Simulation summary

| formula | case | method | remark | isotropic ¹¹⁵In HFCC [MHz] | ¹¹⁵In hyperfine coupling tensor principal component (smallest in magnitude) [MHz] | intermediate-magnitude principal value of the ¹¹⁵In hyperfine tensor [MHz] | ¹¹⁵In hyperfine coupling tensor principal component (largest in magnitude) [MHz] |
|---|---|---|---|---|---|---|---|
| reduced-density amorphous InGaZnO<sub>4</sub> (ρ = 4.75 g cm⁻³) | In atom (neighbours O at 2.07, 2.09, 2.12, 2.17 and 2.28 Å; nearest metal Zn at 3.08 Å; 7.76 Å from the defect) at an O vacancy (charge +1; the missing O was bonded to 2 In, 1 Ga and 1 Zn; nearest metals Ga at 1.9 Å, Zn at 2.4 Å, In at 2.7 Å, In at 2.8 Å and Zn at 3.4 Å) | LAK on r2SCAN geometries | not checked against measurements; a learned potential made the glass; the isotropic part lacks core polarization; this form is never the stable one in HSE06 | 56.4 | 55.6 | 56.2 | 57.5 |
| amorphous In-Ga-Zn oxide (In:Ga:Zn = 4:1:1) | In atom (neighbours O at 2.04, 2.07, 2.13 and 2.15 Å; nearest metal Zn at 3.14 Å; 2.51 Å from the defect) at an O vacancy holding one H (charge 0; as H on metal; the missing O was bonded to 1 In and 2 Ga; nearest metals In at 1.9 Å, Zn at 2.0 Å, In at 2.4 Å, In at 2.5 Å and Ga at 3.4 Å) | r²SCAN | not checked against measurements; a learned potential made the glass; the structure isn't a minimum in HSE06; this method's Ga and In couplings were 30 to 70% too small in two measured radicals; the isotropic part lacks core polarization; this form is never the stable one in HSE06 | -36.7 | -25.9 | -40.5 | -43.8 |
| amorphous mixed oxide of indium, gallium and zinc in the atomic proportions 1:3:6 | In atom (neighbours O at 2.09, 2.11, 2.13, 2.16 and 2.27 Å; nearest metal Ga at 2.94 Å; 3.9 Å from the defect) at an O vacancy (charge +1; the missing O was bonded to 2 Ga and 1 Zn; nearest metals Ga at 1.5 Å, Ga at 1.6 Å, Zn at 3.0 Å, Zn at 3.1 Å and Zn at 3.5 Å) | LAK on r2SCAN geometries | not checked against measurements; a learned potential made the glass; the isotropic part lacks core polarization; this form is never the stable one in HSE06 | 115 | 112 | 113 | 121 |
| In-Zn-O in the amorphous phase (In:Zn at. ratio 1:2) | In atom (neighbours O at 2.10, 2.10, 2.12, 2.13, 2.37 and 2.52 Å; nearest metal In at 3.05 Å; 4.2 Å from the defect) at an O vacancy (charge +1; the missing O was bonded to 2 In and 2 Zn; nearest metals In at 1.8 Å, Zn at 2.0 Å, In at 2.6 Å, Zn at 3.0 Å and Zn at 3.0 Å) | LAK on r2SCAN geometries | not checked against measurements; a learned potential made the glass; the isotropic part lacks core polarization; this form is never the stable one in HSE06 | 12.2 | 11.0 | 11.5 | 14.1 |
| In-Ga-O in the amorphous phase (In:Ga at. ratio 1:5) | In atom (neighbours O at 2.09, 2.10, 2.18, 2.26 and 2.28 Å; nearest metal Ga at 2.92 Å; 2.17 Å from the defect) at an O vacancy (charge +1; the missing O was bonded to 1 In and 2 Ga; nearest metals Ga at 1.9 Å, In at 2.2 Å, Ga at 2.4 Å, Ga at 3.4 Å and Ga at 3.7 Å) | r²SCAN | not checked against measurements; a learned potential made the glass; this method's Ga and In couplings were 30 to 70% too small in two measured radicals; the isotropic part lacks core polarization; this form is never the stable one in HSE06 | 804 | 776 | 779 | 858 |
| amorphous mixed oxide of indium, gallium and zinc in the atomic proportions 1:1:4 | In atom (neighbours O at 2.10, 2.11, 2.16, 2.24 and 2.25 Å; nearest metal Zn at 3.12 Å; 4.42 Å from the defect) at an O vacancy (charge +1; the missing O was bonded to 2 Ga and 2 Zn; nearest metals Ga at 1.8 Å, Ga at 1.9 Å, Zn at 2.5 Å, Zn at 2.7 Å and Zn at 3.3 Å) | r²SCAN | not checked against measurements; a learned potential made the glass; it may ionize in a larger cell; this method's Ga and In couplings were 30 to 70% too small in two measured radicals; the isotropic part lacks core polarization; this form is never the stable one in HSE06 | 334 | 328 | 328 | 346 |
| amorphous mixed oxide of indium, gallium and zinc in the atomic proportions 2:1:2 | In atom (neighbours O at 2.08, 2.12, 2.16, 2.16 and 2.22 Å; nearest metal Zn at 3.03 Å; 3.17 Å from the defect) at interstitial H (charge 0; as H on metal; nearest metals Zn at 1.7 Å, In at 2.0 Å, Zn at 3.1 Å, In at 3.2 Å and Ga at 3.3 Å) | LAK on r2SCAN geometries | a learned potential made the glass; the structure isn't a minimum in HSE06; the isotropic part lacks core polarization; this form is never the stable one in HSE06 | -66.3 | -64.1 | -65.6 | -69.2 |
| In-Ga-O in the amorphous phase (In:Ga at. ratio 2:1) | In atom (neighbours O at 2.08, 2.17, 2.20 and 2.21 Å; nearest metal In at 3.11 Å; 1.81 Å from the defect) with the most spin in its sphere at an O vacancy (charge +1; the missing O was bonded to 2 In and 2 Ga; nearest metals In at 1.8 Å, Ga at 2.0 Å, In at 2.3 Å, Ga at 2.8 Å and Ga at 3.4 Å) | r²SCAN | not checked against measurements; a learned potential made the glass; it may ionize in a larger cell; this method's Ga and In couplings were 30 to 70% too small in two measured radicals; the isotropic part lacks core polarization; this form is never the stable one in HSE06 | 2816 | 2750 | 2752 | 2947 |